Calculated properties

Calculations on BaHfV2O8 (space group C2/m) with r2SCAN yield a total magnetic moment per atom of 0.00 μB per atom.

With PBE, we obtain for YPd3B2 (space group P6/mmm) a heat of formation of -0.39 eV/atom.

With r2SCAN, we obtain for BaSrMn4P4 (space group P4/mmm) a largest site-resolved magnetic moment of 3.66 μ_B and a net magnetization of 0.00 T.

With r2SCAN+U, we obtain for Ba2TiReO6 (space group R-3m) a V/N of 13.0 Å³ per atom.

With PBEsol, we obtain for CaNi5Si3 (space group Cmcm) (compare: mixture) a V0 (PBEsol) of 13.46 Å³ per atom and an E_form at the PBEsol level of -0.645 eV/atom.

Calculations on VCoAs (space group Pnma) with r2SCAN yield a V/N of 12.9 Å³ per atom.

Calculations on LiSmAs (space group P4/nmm) with PBE yield a heat of formation of -1.03 eV/atom.

With r2SCAN, we obtain for Ni3B2 (space group Fm-3m) a heat of formation of -0.22 eV/atom.

With PBE, we obtain for Ce2OsAl3 (space group R-3m) a V/N of 19.5 Å³ per atom.

With r2SCAN+rVV10, we obtain for Li2CdCl4 (space group C2) a V/N of 21.8 Å³ per atom.

Calculations on Cs2Tl2Bi (space group I4/m) with PBE yield a volumetric mass density of 5.56 g/cm3, an energy relative to the most stable decomposition products of -26 meV per atom and a cohesive energy of 1.86 eV/atom.

With r2SCAN, we obtain for AcCoO3 (space group Pm-3m) a volumetric mass density of 9.44 g/cm3 and a cohesive energy of 5.88 eV/atom.

With r2SCAN, we obtain for CaCdO2 (space group I4_1/amd) a total magnetic moment per atom of 0.00 μB per atom.

With r2SCAN, we obtain for ThPt2Si2 (space group P4/nmm) a volumetric mass density of 12.56 g/cm3, a cohesive energy of 6.52 eV/atom and an electronic density of states at the Fermi level N(EF) of 0.29 per eV per atom.

Calculations on NaCdO (space group P4/nmm) with HSE06 yield a heat of formation of -0.80 eV/atom.

With r2SCAN, we obtain for V5Ge3 (space group I4/mcm) a bulk modulus K of 144 GPa.

Calculations on CrAs2O7 (space group P2_1) with r2SCANh yield a largest site-resolved magnetic moment of 1.68 μ_B, a net magnetization of 0.17 T and an energy of the lowest non-ferromagnetic order relative to the ferromagnetic state of 1 meV per magnetic atom.

With r2SCAN+rVV10, we obtain for TiMoBr6 (space group F222) a V/N of 27.9 Å³ per atom.

Calculations on Pa2Au (space group R-3m) with PBE yield a volumetric mass density of 15.43 g/cm3, an energy relative to the most stable decomposition products of 167 meV per atom, a cohesive energy of 5.74 eV/atom and an electronic density of states at the Fermi level N(EF) of 1.97 per eV per atom.

Calculations on LiCaSbO4 (space group P2/m) with r2SCAN yield an energy relative to the most stable decomposition products of 96 meV per atom.

With HSE06, we obtain for LuBiSe3 (space group R3m) a calculated band gap of 1.55 eV.

Calculations on SrZnF4 (space group I4_1/a) with HSE06 yield a calculated smallest direct gap of 7.69 eV.

With r2SCAN, we obtain for TiNbF8 (space group Cmmm) a volumetric mass density of 3.80 g/cm3, an energy relative to the most stable decomposition products of 40 meV per atom and a cohesive energy of 5.24 eV/atom.

Calculations on Mg4CoO5 (space group I4/m) with r2SCAN+U yield a G-modulus of 122.2 GPa and an E-modulus of 296 GPa.